| crystal | symmetry | case | theory | result |
|---|---|---|---|---|
| HfNb2Mo | Immm | - | DFT-r2SCAN | calculated density 10.48 g/cc; energy relative to competing phases 20 meV/atom; cohesive energy (E_coh) 6.27 eV/atom; Fermi-level density of states 1.02 per eV per atom |
| AlHf4N3 | P6_3/mmc | - | r2SCAN+rVV10 | modulus of elasticity in shear 138 GPa; E-modulus 339 GPa |
| Sc3Sb2S | Immm | face: (0 0 1) | DFT-r2SCAN | A({001})/A_total from the Wulff construction 0.0 % |
| Te5O4F22 | I4_1/a | - | r2SCAN+rVV10 | calculated density 4.27 g/cc; energy relative to competing phases 8 meV/atom; cohesive energy (E_coh) 3.41 eV/atom |
| YNiAl2 | Cmcm | (130) surface, no spin | DFT-r2SCAN | surface energy 1.58 J/m^2 |
| Ge2Te3 | P-31c | - | DFT-r2SCAN | bulk modulus B0 11 GPa |
| Mg2CdO3 | P-3m1 | - | DFT-r2SCAN | calculated density 5.46 g/cc; energy relative to competing phases 53 meV/atom |
| NdFeO3 | Pnma | - | r2SCAN+U+rVV10 | modulus of elasticity in shear 87 GPa; E-modulus 226 GPa |
| BaPd6Ga4 | P-6m2 | (11-20) face | DFT-r2SCAN | workfunction 3.90 eV |
| Hf2Cr2C3 | C2/m | no spin | DFT-r2SCAN | average volume per atom 11.6 A^3/atom |
| RbBiTe2 | R-3m | - | r2SCAN+rVV10 | E_form -0.73 eV/atom |
| ordered CsSe0.5S0.5 | P2_1/c | (10-2) face | DFT-r2SCAN | surface energy 0.08 J/m^2 |
| In3Se4 | R-3m | - | DFT-PBEsol | E_form -0.50 eV/atom |
| Ra5YO6 | C2/m | (021) face | DFT-r2SCAN | workfunction 2.39 eV |
| Zr4VNi4P4 | I4/m | - | DFT-r2SCAN | Wulff shape elongation 1.07; equilibrium morphology flatness 1; relative area of the most exposed facet family in the Wulff construction 29 %; mean specific surface energy of the Wulff polyhedron 1.97 J/m^2; formation energy at a particle size of 5 nm -0.882 eV/atom; sphericity of the Wulff shape 0.96 |
| Bi2NiO6 | P4_2/mnm | - | r2SCAN+U+rVV10 | bulk modulus B0 160 GPa |